{"compound": "BaAl2SiS6", "space_group": "P1", "method": "r2SCAN meta-GGA", "elastic stiffness C45 [GPa]": 3.9, "elastic stiffness C46 [GPa]": 1.1, "elastic stiffness C56 [GPa]": 4.6}
{"compound": "LiAg3O2", "space_group": "Ibam", "method": "r2SCAN meta-GGA", "elastic stiffness C11 [GPa]": 106, "elastic stiffness C12 [GPa]": 68.4, "elastic stiffness C13 [GPa]": 48.3, "elastic stiffness C22 [GPa]": 104, "elastic stiffness C23 [GPa]": 60.9, "elastic stiffness C33 [GPa]": 158}
{"compound": "Zr5MoN6", "space_group": "C2/m", "method": "r2SCAN meta-GGA", "elastic stiffness C46 [GPa]": 54.1}
{"compound": "Ca8ZnSn2", "space_group": "C2/m", "method": "r2SCAN meta-GGA", "elastic stiffness C11 [GPa]": 40.6, "elastic stiffness C12 [GPa]": 20.0, "elastic stiffness C13 [GPa]": 15.7, "elastic stiffness C22 [GPa]": 58.9, "elastic stiffness C23 [GPa]": 20.0, "elastic stiffness C33 [GPa]": 40.6}
{"compound": "YCrGe3", "space_group": "P6_3/mmc", "method": "r2SCAN meta-GGA", "elastic stiffness C11 [GPa]": 164, "elastic stiffness C12 [GPa]": 84.8, "elastic stiffness C13 [GPa]": 39.3, "elastic stiffness C33 [GPa]": 135, "elastic stiffness C44 [GPa]": 43.9}
{"compound": "Sc3Ru2Cu", "space_group": "P4/mmm", "method": "r2SCAN meta-GGA", "elastic stiffness C11 [GPa]": 232, "elastic stiffness C12 [GPa]": 81.2, "elastic stiffness C13 [GPa]": 81.6, "elastic stiffness C33 [GPa]": 188, "elastic stiffness C44 [GPa]": 47.8, "elastic stiffness C66 [GPa]": 49.9}
{"compound": "Bi2Ge2O7", "space_group": "C2/m", "method": "r2SCAN meta-GGA", "remark": "elastically unstable", "elastic stiffness C44 [GPa]": 41.6, "elastic stiffness C55 [GPa]": 66.3, "elastic stiffness C66 [GPa]": 5.2, "elastic stiffness C15 [GPa]": -13.2, "elastic stiffness C25 [GPa]": 29.1, "elastic stiffness C35 [GPa]": 12.8}
{"compound": "ordered Ba0.5Ca0.5Sb2", "space_group": "Pm", "method": "r²SCAN+rVV10", "elastic stiffness C44 [GPa]": 24.3, "elastic stiffness C55 [GPa]": 17.2, "elastic stiffness C66 [GPa]": 30.6, "elastic stiffness C15 [GPa]": 6.6, "elastic stiffness C25 [GPa]": -5.6, "elastic stiffness C35 [GPa]": 5.4}